Computed values

compound; symmetry; method; remark; minimum vertical separation between the two lowest conduction bands near the CBM (HSE06) [eV]
Zn₃MgO₄; Cm; HSE06 hybrid DFT; or more; 3